DFT results

1. Ca-Nd-Pd compound CaNd₂Pd₂ in #127: r²SCAN atomic volume 26.0 Å3/atom
2. cesium sodium palladium phosphide CsNaPd₄P₄ in #26, (100) slab: r²SCAN surface energy per unit area 0.31 J/m^2
3. lithium calcium tantalum oxide Li₂Ca₂Ta₃O₁₀ in #139: r²SCAN theoretical density 6.48 g/cc, energy relative to competing phases 53 meV atom⁻¹, cohesive energy Ec 6.54 eV per atom, DOS at the Fermi level 0.15 per eV per atom
4. lanthanum gold oxide LaAuO₂ in #166, (011̄2) slab: r²SCAN surface energy per unit area 0.57 J/m^2
5. lithium thorium lead antimonide LiThPbSb in #129: r²SCAN+rVV10 calculated VBM–CBM gap 0.00 eV
6. GaN: the GaN(10−10) surface with 1 B and 2 O added, and 1 N removed, structure 700cd1: PBEsol energy relative to the starting structure -0.20 eV
7. UAu2Pb in P4/mmm: r²SCAN net magnetization 0.00 Bohr magnetons per atom
8. lithium copper chloride Li₄CuCl₅ in #87: r²SCAN+rVV10 calculated VBM–CBM gap 2.76 eV